Simulation summary

crystal & system & theory & highest harmonic wavenumber [cm-1] \\
\hline
aqueous species WO$_{2}$(C$_{2}$HO$_{4}$)(C$_{2}$O$_{4}$)(OH)²⁻ & distorted octahedral, singlet, ligand bound by 3 carboxyl O, protonated at carboxyl O; ligand, in any protonation state: oxalate & B3LYP-D4/C-PCM with no outer waters & 3586 \\
[ScF$_{2}$(OH)(H$_{2}$O)$_{3}$] in aqueous solution & singlet state, distorted octahedral geometry & B3LYP-D4/C-PCM with no outer waters & 3836 \\
aqueous [La(C3H2O4)(OH)(H2O)6] & distorted dodecahedral, singlet, ligand bound by 1 carboxyl O; ligand, in any protonation state: malonate & B3LYP-D4/C-PCM with no outer waters & 3841 \\
aqueous [Ta(C6H10NO4)(OH)2(H2O)] & distorted pentagonal bipyramidal, singlet, ligand bound by 2 alcohol O, 1 amine N and 1 carboxyl O; ligand, in any protonation state: bicinate & B3LYP-D4/C-PCM with no outer waters & 3823 \\
[WO$_{3}$(C$_{2}$H$_{4}$NO$_{2}$)(C$_{2}$H$_{5}$NO$_{2}$)]⁻ anion in water & distorted octahedral, singlet, ligand bound by 1 amine N and 2 carboxyl O, protonated at amine N; ligand, in any protonation state: glycinate & B3LYP-D4/C-PCM with no outer waters & 3562 \\
aqueous [Cr(C2H7O7P2)(H2O)5]²⁺ & octahedral, quartet, ligand bound by 1 phosphoryl O, protonated at alcohol O and phosphoryl O ×3; ligand, in any protonation state: 1-hydroxyethane-1,1-diphosphonate & B3LYP-D4/C-PCM with no outer waters & 3788 \\